Simulation summary

crystal  space group  case  theory  remark  principal ¹³⁷Ba hyperfine value (smallest in size) [MHz]  principal ¹³⁷Ba hyperfine value (middle in size) [MHz]  principal ¹³⁷Ba hyperfine value (largest in size) [MHz]
monoclinic HfO2  P21/c  Ba on Hf's site, charge -1, spin 1/2, about C1 symmetry, nucleus: Ba with 8 O at 2.38 to 3.27 Å, part of the defect, 4.43 Å from the atom with the most spin  DFT-HSE06  this charge is never the stable one; the isotropic part lacks core polarization  59.7  60.2  144